Calculated properties

Calculations on monoclinic Y2B2O4SeS (space group Cm) with DFT-HSE06 yield a calculated smallest valence-to-conduction band gap at the same k-point of 4.103 eV.
Calculations on orthorhombic AgAl (space group Cmcm) with HISS+SOC yield a mean density of states in a window of roughly ±0.2 eV centred on EF of 0.208 states/eV per atom.
With r2SCAN+D3(BJ), we obtain for hexagonal FrScSe2 (space group P6_3/mmc) an atomic volume of 29.5 Å^3/atom.
With vdW-DF-cx, we obtain for orthorhombic GeSi3C3Sn (space group Amm2) (remark: doubtful: it includes the strain energy of another functional's geometry) an E_f of 0.27 eV per atom.